[HSEsol] IrCo2Ni2Al5 [R3m]: total magnetic moment per atom = 0.28 μB/atom
[GGA-PBEsol] PuB2C [R-3m], (10-10) plane strained biaxially by +4.5%: total magnetic moment per atom = 1.20 μB/atom